DFT results

Compound  Symmetry  Method  Remark  Result
K3Ta2Mo2O12  P4mm  DFT-r2SCAN  -  maximum local moment m$_{max}$ 0.09 μB; magnetic polarization J 0.01 T; magnitude of the spin polarisation of the Fermi-level density of states 18 %; E(lowest non-FM order) − E(FM) 3 meV per magnetic atom
VMnCsSe$_4$  #82  DFT-r2SCAN  -  maximum local moment m$_{max}$ 4.09 μB; magnetic polarization J 0.00 T; E(lowest non-FM order) − E(FM) -6.1 meV per magnetic atom
TlPdBr3  Pmma  r²SCAN+rVV10  -  maximum local moment m$_{max}$ 0.86 μB; magnetic polarization J 0.00 T; E(lowest non-FM order) − E(FM) -88.4 meV per magnetic atom
Ru$_2$MnNb  #225  DFT-PBE  -  maximum local moment m$_{max}$ 3.46 μB; magnetic polarization J 0.80 T; magnitude of the spin polarisation of the Fermi-level density of states 72 %; E(lowest non-FM order) − E(FM) 12 meV per magnetic atom
MnPd2Zn  I4/mmm  DFT-PBE  -  maximum local moment m$_{max}$ 3.85 μB; magnetic polarization J 0.00 T; magnitude of the spin polarisation of the Fermi-level density of states 0.0 %; E(lowest non-FM order) − E(FM) -86 meV per magnetic atom
Sn$_4$FeMn  #97  DFT-r2SCAN  -  maximum local moment m$_{max}$ 3.41 μB; magnetic polarization J 0.00 T; magnitude of the spin polarisation of the Fermi-level density of states 0.0 %; E(lowest non-FM order) − E(FM) -54 meV per magnetic atom
Cs3CuRhO5  C2/m  DFT-r2SCAN  -  maximum local moment m$_{max}$ 1.25 μB; magnetic polarization J 0.00 T; E(lowest non-FM order) − E(FM) -1 meV per magnetic atom
LiMn$_2$P$_2$O$_8$  #1  DFT-r2SCAN  the magnetic order is undecided  maximum local moment m$_{max}$ 3.99 μB; magnetic polarization J 0.76 T; magnitude of the spin polarisation of the Fermi-level density of states 100 %; E(lowest non-FM order) − E(FM) 5 meV per magnetic atom
LiMn2F7  C2/c  r²SCAN+U  the magnetic order is undecided  maximum local moment m$_{max}$ 3.29 μB; magnetic polarization J 0.83 T; E(lowest non-FM order) − E(FM) 0.0 meV per magnetic atom
Co$_3$FeMn  #107  DFT-r2SCAN  -  maximum local moment m$_{max}$ 3.38 μB; magnetic polarization J 2.35 T; magnitude of the spin polarisation of the Fermi-level density of states 40 %; E(lowest non-FM order) − E(FM) 117 meV per magnetic atom
Cu$_2$GeO$_5$  #2  r²SCAN+rVV10  -  maximum local moment m$_{max}$ 1.01 μB; magnetic polarization J 0.00 T; E(lowest non-FM order) − E(FM) -19 meV per magnetic atom
A-site-ordered perovskite Mn$_4$Cu$_3$EuO$_{12}$  -  DFT-r2SCAN  the magnetic order is undecided  maximum local moment m$_{max}$ 6.20 μB; magnetic polarization J 0.21 T; magnitude of the spin polarisation of the Fermi-level density of states 15 %
La2Mn2Si2N  C2/m  DFT-r2SCAN  -  maximum local moment m$_{max}$ 3.02 μB; magnetic polarization J 0.00 T; magnitude of the spin polarisation of the Fermi-level density of states 0.0 %; E(lowest non-FM order) − E(FM) -138 meV per magnetic atom
CsFeCl4  I41/a  DFT-PBE  -  maximum local moment m$_{max}$ 3.63 μB; magnetic polarization J 0.00 T; E(lowest non-FM order) − E(FM) -4 meV per magnetic atom
MnSrN$_2$  #4  DFT-r2SCAN  -  maximum local moment m$_{max}$ 2.88 μB; magnetic polarization J 0.00 T; magnitude of the spin polarisation of the Fermi-level density of states 0.0 %; E(lowest non-FM order) − E(FM) -28 meV per magnetic atom
In$_2$Ni$_5$Si$_4$O$_{16}$  #12  r²SCAN+U  the magnetic order is undecided  maximum local moment m$_{max}$ 1.70 μB; magnetic polarization J 0.43 T; E(lowest non-FM order) − E(FM) 0.0 meV per magnetic atom
MoKRb$_2$F$_6$  #225  r²SCAN+U  the magnetic order is undecided  maximum local moment m$_{max}$ 1.73 μB; magnetic polarization J 0.19 T; E(lowest non-FM order) − E(FM) 0.0 meV per magnetic atom
Rb2RuTaO6  Imm2  r²SCAN+rVV10  -  maximum local moment m$_{max}$ 1.48 μB; magnetic polarization J 0.00 T; E(lowest non-FM order) − E(FM) -19 meV per magnetic atom
La2Co2O5  Ima2  DFT-HSE06  -  maximum local moment m$_{max}$ 2.52 μB; magnetic polarization J 0.00 T; E(lowest non-FM order) − E(FM) -49 meV per magnetic atom
FeAgTl$_2$F$_6$  #225  r²SCAN+rVV10  -  maximum local moment m$_{max}$ 3.97 μB; magnetic polarization J 0.00 T; E(lowest non-FM order) − E(FM) -12 meV per magnetic atom
Fe$_3$MnSc$_2$  #194  DFT-r2SCAN  -  maximum local moment m$_{max}$ 3.16 μB; magnetic polarization J 0.00 T; magnitude of the spin polarisation of the Fermi-level density of states 0.0 %; E(lowest non-FM order) − E(FM) -32 meV per magnetic atom
CrLi$_2$As$_2$  #122  DFT-PBE  -  maximum local moment m$_{max}$ 2.15 μB; magnetic polarization J 0.23 T; magnitude of the spin polarisation of the Fermi-level density of states 100 %; E(lowest non-FM order) − E(FM) 93 meV per magnetic atom
NiRa$_3$O$_5$  #140  r²SCAN+U  -  maximum local moment m$_{max}$ 1.92 μB; magnetic polarization J 0.28 T; magnitude of the spin polarisation of the Fermi-level density of states 100 %; E(lowest non-FM order) − E(FM) 19 meV per magnetic atom
MnLuSi$_2$  #63  DFT-r2SCAN  -  maximum local moment m$_{max}$ 2.22 μB; magnetic polarization J 0.39 T; magnitude of the spin polarisation of the Fermi-level density of states 2 %; E(lowest non-FM order) − E(FM) 0.0 meV per magnetic atom